Simulation summary

compound	symmetry	system	functional	remark	result
TaW$_{3}$	Immm	ε$_{biax}$ = +2% in the (001) plane, all other strains zero	r²SCAN	without LO-TO splitting	maximum zone-center phonon frequency (no LO-TO splitting) 200 cm-1
MgCdSi2P4	I-4	-	HISS	-	calculated E$_{g}$^dir 2.389 eV